SnGeTi₂O₈ (P3); WC (remark: doubtful: it includes the strain energy of another functional's geometry); ΔH_mix relative to GeTiO₄ (P312) and SnTiO₄ (P312): 0.696 meV atom⁻¹